Computed values

crystal & space group & functional & result \\
\hline
Hf2V4Zn3C3 & C2/c & r²SCAN & average Bader volume per Hf atom 14.0 Å^3; average Bader volume per V atom 9.8 Å^3; average Bader volume per Zn atom 17.2 Å^3; average Bader volume per C atom 11.3 Å^3 \\
Na3Cu(NO3)(P2O7)·3H2O & P21/m & r²SCAN & second-order elastic constant C46 -3.9 GPa \\
Sm2Ni3Si5 & Ibam & r²SCAN & closest Ni–Si contact distance 2.30 Å; closest Sm–Si contact distance 2.89 Å \\
Ti4MoMn5 & P4/mmm & r²SCAN & average net Bader charge per Ti atom 1.15 e; average net Bader charge per Mo atom 0.07 e; average net Bader charge per Mn atom -0.93 e \\
CuAg3 & P4/nmm & r²SCAN & minimum Cu–Cu interatomic distance 2.46 Å; closest Cu–Ag contact distance 2.69 Å; minimum Ag–Ag interatomic distance 2.87 Å \\
C9H20ClO3PV & P-1 & r²SCAN+rVV10 shifted to the HSE06 gap & refractive index at 589 nm at 15° to the c axis 1.63; 589 nm refractive index along an indicatrix axis inclined at 40° to a 1.64; n (λ = 589 nm, E at 47° to b) 1.68 \\
NbOIBr2 & C2 & r²SCAN+rVV10 & electron effective mass at 13° from the c axis 2.9 m_0; effective electron mass in the b direction 6.6 m_0; m_e* at 13° from the (100) plane normal 13 m_0 \\
C13H11NO3S & P-1 & r²SCAN+rVV10 & cell volume per atom 10 Å^3/atom \\
Y6In2Al & P-62m & r²SCAN & second-order elastic constant C11 95.9 GPa; second-order elastic constant C12 28.0 GPa; second-order elastic constant C13 48.9 GPa; second-order elastic constant C33 54.5 GPa; second-order elastic constant C44 43.3 GPa \\
Rb4ThPu3Se8 & R-3m & r²SCAN+rVV10 & Drude plasma energy ħΩ_p 0.30 eV; RMS Fermi velocity 0.39 ×10⁵ m/s; ρλ 261 ×10⁻¹⁶ Ω m²; ħω_p,min 0.10 eV; ω_p,max 0.36 eV; electrical resistivity times electron mean free path (ρ·λ) for transport along the best axis 184 ×10⁻¹⁶ Ω m² \\
Pr6Ti2O6S7 & P21/m & r²SCAN & electron effective mass m_n* (density of states) 0.98 m_0; 300 K effective density of conduction-band states N_C 2.5e+19 cm^-3; splitting between the lowest and second-lowest conduction bands 0.04 eV; effective mass of a hole (m*_h) 1.7 m_0; m*_DOS,h 1.6 m_0; effective valence band density of states (300 K) 5.3e+19 cm^-3 \\
Sc3HfSb4 & Cmmm & r²SCAN+rVV10 & electronic density of states at the Fermi level N(E_F) 0.28 per eV per atom \\